Computed values

Task: estimate the DFT (r2SCAN) result for an O atom (neighbours Ga at 1.87 Å (which has 4 O), Zn at 2.01 Å (4 O), Zn at 2.03 Å (5 O), Zn at 2.36 Å (4 O); 2.66 Å from the defect) at interstitial H (charge 0; as H on metal; nearest metals Zn at 1.6 Å, Zn at 1.7 Å, Ga at 2.6 Å, Zn at 2.7 Å and Zn at 2.9 Å) in amorphous Ga-Zn oxide (Ga:Zn = 1:2) (remark: a learned potential made the glass; the structure isn't a minimum in HSE06; this form is never the stable one in HSE06).
Answer: spin-up minus spin-down s-electron count in the atomic PAW sphere 0.002 electrons and p-orbital spin population in the atom's PAW sphere 0.073 electrons

Q: What does PBEsol ΔSCF on r2SCAN+rVV10 geometries give for a surface Ru atom (bonded to 9 Ru, and to Si of the adsorbate; level with the adsorbate-free surface's top heavy atom) beside reacted SiMe2Cl2 (split into C2H6ClSi (on Ru) and Cl (on Ru)) on uncovered (0001) face of ruthenium (coverage 0.99 × 10¹⁴ cm⁻²) (remark: its lab check passed, but had no case like this; other products may be lower)?
A: The binding energy of the Ru 3d5/2 photoemission line (zero at the Fermi level, calibrated using one measured line) is 279.61 eV and the ruthenium 3d5/2 core-electron binding energy shift (ΔCEBE) from the same level in the substrate is -0.38 eV.

Q: What does ωB97M-V with measured sublimation enthalpies give for the reaction Ir(CH2CHCH2)(CO)3(g) → Ir(s) + 1/2 CH3CHCH2(g) + 1/2 CH2CCH2(g) + 3 CO(g) (remark: this method missed its lab check)?
A: The reaction enthalpy at 298 K is 1.38 eV.

Q: What does B2GP-PLYP-D3(BJ)//ωB97X-D3(BJ) give for dissociative electron attachment to gas-phase WOS2 yielding WS2⁻ + O (remark: not checked against measurements)?
A: The 0 K thermochemical limit for the reaction is 4.50 eV.

Q: What does PBEsol on HSE06 geometries give for F on C's site next to a vacancy of C in 4H-SiC (P63mc) (4H polytype, charge +2, spin 1/2, on the quasi-cubic site of C and the quasi-cubic site of C, about C1 symmetry, nucleus: Si with 3 C at 1.87 to 1.90 Å and 1 Si at 2.65 Å, with the most spin)?
A: The Voronoi spin population of the atom is 0.225 electrons.

Task: estimate the HSE06 on r2SCAN geometries result for an O atom (bonded to 3 Zn; 3.76 Å from the defect) at interstitial H (charge -1; as H on metal; nearest metals Ga at 1.6 Å, Zn at 2.1 Å, In at 2.7 Å, Zn at 3.2 Å and Ga at 3.3 Å) in amorphous In-Ga-Zn-O (In:Ga:Zn = 1:3:6) (remark: such values missed their lab check; a learned potential made the glass; usually not the lowest form at this charge; includes a lasting rearrangement of the glass).
Answer: ¹⁷O quadrupolar coupling constant C_Q 3.15 MHz

Q: What does hybrid DFT (HSE06) give for substitutional Sn on the N site (Sn_N) in freestanding monolayer h-BN (remark: depends on the cell's size; not checked against measurements)?
A: The formation energy when neutral (from α-Sn and N2 gas) is 8.62 eV.

Q: What does optB88-vdW//rev-vdW-DF2 give for CO adsorbed on Rh(111) already carrying 4.0 CHC adsorbates per square nanometre (cell cross-section 1.01 nm^2) (remark: the same calculation in rev-vdW-DF2 missed its lab check on clean surfaces; the surface itself rearranges)?
A: The Ead (negative = bound) is -2.19 eV and the change in adsorption energy relative to the clean surface (positive = weaker binding) is -0.19 eV.

Q: What does RPBE + transition-state theory with a kT/h prefactor give for an N dangling bond (backed by two Si) near the interface of nitrided SiO2 on Si(001) (1.9 Å into the amorphous SiO2 from interface 2, total charge 0, reaction: N-H → bare N + H in a nearby bond) (remark: one path at one site in one model; not checked against measurements)?
A: The lg(kf/s⁻¹), ZPE-corrected, at 125 °C is -26.0, the lg(kf/s⁻¹), ZPE-corrected, at 400 °C is -9.9, the log10(k_rev/s⁻¹) with zero-point energy correction at 125 °C is 8.2 and the log10(k_rev/s⁻¹) with zero-point energy correction at 400 °C is 10.4.

Q: What does DFT (r2SCAN) give for an O atom (bonded to 2 In and 2 Ga; 3.79 Å from the defect) at interstitial H (charge -1; as a hydroxyl; nearest metals Ga at 2.4 Å, Ga at 2.5 Å, Ga at 2.9 Å, In at 3.1 Å and Ga at 3.3 Å) in amorphous In-Ga-Zn-O (In:Ga:Zn = 1:4:1) (remark: not checked against measurements; a learned potential made the glass; metals trap two of the electrons, and in HSE06 such forms are almost never as stable as charge +1; without the cell's charged background, about 0.2 eV higher per unit of positive charge; with the core hole its sign may differ)?
A: The O 1s binding energy shift without final-state effects, relative to the O average in the defect-free film is -0.28 eV and the defect-induced initial-state shift in the O 1s binding energy of the same atom is -0.20 eV.

Task: estimate the optB88-vdW//rev-vdW-DF2 result for atomic H adsorbed on Mo(110) precovered with 9.1 H per nm² (1.75 nm² cell) (remark: the same calculation in rev-vdW-DF2 missed its lab check on clean surfaces; the clean surface's cell may differ in width).
Answer: change in adsorption energy relative to the clean surface (positive = weaker binding) -0.03 eV

Q: What does DFT (r2SCAN) give for an O atom (bonded to 3 In; 3.53 Å from the defect) at interstitial H (charge -1; as H on metal; nearest metals Zn at 1.7 Å, Zn at 1.7 Å, In at 3.0 Å, In at 3.2 Å and Ga at 3.3 Å) in amorphous In-Ga-Zn-O (In:Ga:Zn = 3:1:2) (remark: such values missed their lab check; a learned potential made the glass; the structure isn't a minimum in HSE06; usually not the lowest form at this charge; includes a lasting rearrangement of the glass)?
A: The ¹⁷O quadrupolar coupling constant C_Q is 5.98 MHz and the asymmetry parameter η of the electric field gradient tensor is 0.50.

Task: estimate the hybrid DFT (HSE06) result for O vacancy with added N near the amorphous Al2O3/amorphous In3GaZn2O8 interface (a-In3GaZn2O8 side of interface 2, d = 6.7 Å) (remark: one site in one model).
Answer: M_tot (spin) for charge state +3 2 μB, shortest bond distance from the N atom, to a neighbouring O, charge state +3 1.222 Å, IAO-based partial atomic charge on N at total charge +3 -0.18 e and largest atomic Hirshfeld spin population, on N, charge state +3 1.01 μB

Q: What does DFT (r2SCAN) give for nickel replacing silicon at the Shockley partial of 30° character in Si (Fd-3m) (Burgers vector 1/6⟨112⟩, line along ⟨110⟩, glide plane (111), core structure: glide set, with its core atoms paired along the line, one defect per 15.4 Å of line)?
A: The nearest-neighbour distance of Ni in the bulk, charge state -1 is 2.25 Å, the Löwdin charge of Ni in the bulk, charge state -1 is 0.61 e and the Hirshfeld magnetic moment of Ni in the bulk in charge state -1 is 1.00 μB.

Q: What does a collision-limit estimate on CCSD(T)//PBE0-D3(BJ) give for the gas-phase reaction HfCl3(OiPr) → HfCl3 + OiPr (remark: not checked against measurements)?
A: The log10 of the upper-bound first-order rate constant (s⁻¹) in the high-pressure limit at 200 °C is -40.9, the log10 of the upper-bound first-order rate constant (s⁻¹) in the high-pressure limit at 300 °C is -30.5 and the log10 of the upper-bound first-order rate constant (s⁻¹) in the high-pressure limit at 400 °C is -23.2.

Q: What does ωB97M-V/SMD//B3LYP-D4 give for the breaking of the Si-Ge bond in a cluster model of SiGe, Si(GeH3)2F-GeH3, on reaction with HF2⁻ in the aqueous phase (3 additional explicit water molecules, 1 M etchant, associative mechanism) (remark: this method missed its lab check; no saddle was found, so a constrained structure stands in for it)?
A: The electronic energy of the first transition state (Si-F bond formation) relative to the separated reactants is -16.5 kJ mol⁻¹, the Eel(TS2, Si–Ge cleavage) − Eel(separated reactants) is -3.5 kJ mol⁻¹ and the electronic energy of the third transition state relative to the separated reactants (Si-F forms and 2 H transfers) is 1.2 kJ/mol.